| Formula | Case | Theory | Remark | Trap energy E$_T$ − E$_V$ for the +1/-1 transition, with respect to the a-Al$_2$O$_3$ valence band [eV] | Conduction band minimum of amorphous Al$_2$O$_3$ minus the (+1/-1) charge transition level [eV] | Trap energy E$_T$ − E$_V$ for the +1/-1 transition, with respect to the a-SiO$_2$ valence band [eV] | Conduction band minimum of amorphous SiO$_2$ minus the (+1/-1) charge transition level [eV] |
|---|---|---|---|---|---|---|---|
| hydrogen interstitial near the heterointerface of an amorphous Al$_2$O$_3$ film on amorphous SiO$_2$ | 4.7 Å into the amorphous SiO2 from interface 1, bonded to 1 O at charge +1, bonded to 1 Si at charge -1 | HSE06 | one site in one model; includes a wider rearrangement of the stack; not converged with the cell's size; this method missed its lab check | 4.12 | 1.32 | 4.63 | 2.84 |